DFT results

Task: estimate the MACE-MPA-0 (machine-learned potential) result for orthorhombic Zn2CdMgO4 (space group Ima2).
Answer: ΔE_f -1.72 eV/atom

Q: What does LDA give for Sr2ZrSnO6 (space group P4/mmm)?
A: The ΔE_f is -3.15 eV/atom.

Q: What does LDA give for MnFePt6 (space group P4/mmm)?
A: The ΔE_f is -0.21 eV/atom.

Q: What does PBE+U give for AgV2TiF11 (space group C2/m)?
A: The ΔE_f is -3.05 eV/atom.

Task: estimate the LDA result for orthorhombic Ag3InO2 (space group Cmme) (remark: doubtful: it includes the strain energy of another functional's geometry).
Answer: ΔE_f -0.21 eV/atom

Task: estimate the r2SCAN result for PbHfO3 (space group P4mm).
Answer: ΔE_f -2.88 eV/atom

Q: What does SCAN give for orthorhombic Sn2Cu3Pd3 (space group Pmm2) (remark: doubtful: it includes the strain energy of another functional's geometry)?
A: The ΔE_f is -0.27 eV/atom.

Task: estimate the PBEsol result for SnZn2O3 (space group I-4m2).
Answer: ΔE_f -1.25 eV/atom

Task: estimate the r2SCAN+D3(BJ) result for SnS2 (space group I-42d).
Answer: ΔE_f -0.51 eV/atom
When SnS2 (P-3m1) is measured, the formation enthalpy is -153.5 kJ/mol, or -0.5303 eV/atom (298 K).

Q: What does PBE give for monoclinic Cr2ScSi2 (space group P2/c)?
A: The ΔE_f is -0.40 eV/atom.

Task: estimate the WC result for trigonal W5Ta5N12 (space group P321) (remark: doubtful: it includes the strain energy of another functional's geometry).
Answer: ΔE_f -1.04 eV/atom

Task: estimate the r2SCAN+rVV10 result for W3SnS4Se4 (space group Pmm2) (remark: doubtful: it includes the strain energy of another functional's geometry).
Answer: ΔE_f -0.48 eV/atom

Q: What does PBEsol give for Ru4GeC3 (space group R3m)?
A: The ΔE_f is 0.50 eV/atom.

Task: estimate the PET-MAD-S 1.6 (machine-learned potential) result for alpha-stannous sulfide (remark: doubtful: it includes the strain energy of another functional's geometry).
Answer: ΔE_f -0.51 eV/atom
Measurements on it find a formation enthalpy of -100 kJ/mol (298 K).

Q: What does SevenNet-0 (machine-learned potential) give for Pb2BiTaO6 (space group Amm2)?
A: The ΔE_f is -1.74 eV/atom.

Task: estimate the PET-OMAD-S (machine-learned potential) result for hexagonal GaScGe (space group P63/mmc).
Answer: ΔE_f -0.47 eV/atom